ordered Ta0.5Nb0.5As0.5P0.5 [Pmm2, no. 25], (001) biaxial strain, ε = -2% by r2SCAN-L → electronic density of states near the Fermi level (within about 0.2 eV) 0.135 states/eV per atom, energy relative to the unstrained structure 15.42 meV atom⁻¹, direction-averaged in-plane stress σip (positive for tension) -7.245 GPa